Computed values

Calculations on orthorhombic WSi2B2 (Aea2, orthorhombic) with DFT-r2SCAN yield a net moment of 0.00 μB/atom.
Calculations on orthorhombic Mn2CoS3 (Cmc21, orthorhombic) with r2SCAN+rVV10 yield a net moment of 0.00 μB/atom.
With DFT-r2SCAN, we obtain for orthorhombic RuTi2Sr2N5 (Immm, orthorhombic) (remark: the magnetic order is undecided) a net moment of 0.00 μB/atom.
With r2SCAN+U, we obtain for monoclinic FeMnAgO4 (P2/m, monoclinic) (remark: the magnetic order is undecided) a net moment of 0.29 μB/atom.
Calculations on hexagonal Nb5B3 (P63/mmc, hexagonal) with DFT-r2SCAN yield a net moment of 0.00 μB/atom.
Calculations on monoclinic Zr4Ca3As3 (P21/m, monoclinic) with DFT-r2SCAN yield a net moment of 0.00 μB/atom.
Calculations on cubic Cr8Sc8HgF48 (F-43m, cubic) with r2SCAN+U (remark: the magnetic order is undecided) yield a net moment of 0.00 μB/atom.
Calculations on AlPO4 (Cc) with DFT-r2SCAN yield a net moment of 0.00 μB/atom.
With r2SCAN+U, we obtain for tetragonal Mn4SiO10 (P-421m, tetragonal) a net moment of 0.00 μB/atom.
With DFT-r2SCAN, we obtain for SrBi2SiO6 (P21/c) a net moment of 0.00 μB/atom.
Calculations on Co2ClF3 (R-3m) with r2SCAN+U+rVV10 yield a net moment of 0.00 μB/atom.
With r2SCAN+U, we obtain for tetragonal V4PbO9 (P4/n, tetragonal) a net moment of 0.00 μB/atom.
Calculations on hexagonal MoGaO2 (P-6m2, hexagonal) with DFT-r2SCAN yield a net moment of 0.00 μB/atom.
With DFT-r2SCAN, we obtain for triclinic HfZnN (P1, triclinic) a net moment of 0.00 μB/atom.
Calculations on rhombohedral Ca2RuO6H3 (R3, rhombohedral) with r2SCAN+rVV10 yield a net moment of 0.00 μB/atom.
With DFT-r2SCAN, we obtain for Th2TaIr5O2 (I4/mmm) a net moment of 0.00 μB/atom.